Calculated properties

| Crystal | Case | Theory | Remark | Average length of the O–Si bonds anchoring the molecules to the surface [Å] | Average Bader partial charge of the largest surface-bound fragment of a molecule [e] | Change in surface dipole moment per simulation cell from the uninhibited surface (positive when its positive end faces outward) [e Å] |
|---|---|---|---|---|---|---|
| amorphous SiO2 with 4.1 OH per nm² | full inhibitor layer of acetic acid (bound by AcOH + OH* → C2H3O2* + H2O), 1.45 nm² cell, 3.4 molecules per nm² | r2SCAN+rVV10 | one patch of a glass that a learned potential made; the slab has a lower form | 1.65 | -0.83 | 0.46 |